SnF3 (Fm-3m), (001) surface plane, 4.3 Å thick by LDA => ionization energy 8.57 eV
VTiCN (R3m), N-site P (P_{N}) (next to 6 Ti), 1/8 substitution by GGA-PBEsol => density of states within about 0.4 eV of the Fermi level 0.483 states/eV per atom
wurtz-stannite Cu2HgSiS4, Hg-site Hf (Hf_{Hg}), 1/4 substitution by HSE03 => theoretical widest gap near the Fermi level 0.923 eV, theoretical gap between filled and empty levels 0.923 eV
KLiCu2Br4 (I222), Na substituting for Li, 1 in 4 by DD-RSH-CAM => theoretical widest gap near the Fermi level 5.275 eV, theoretical gap between filled and empty levels 5.275 eV
GeO2 (C2/m) by LDA (remark: doubtful: it includes the strain energy of another functional's geometry) => formation energy -2.00 eV/atom; vs experiment: GeO2 (phase not stated): formation enthalpy -538 kJ/mol (298 K)
La4HfAs5 (I4), (100) surface plane, 14.1 Å thick by HSE => theoretical band gap 0.00 eV
Sb4Se3Te3, neutral vacancy on the Te sublattice (V_{Te}) (site 1 of 3) in a sheet, 20 atoms per supercell by PBE0@PBE (remark: doubtful) => ionization energy 5.46 eV
CaCu2As2 (P4/nmm) by SevenNet-0 (machine-learned potential) => formation energy -0.50 eV/atom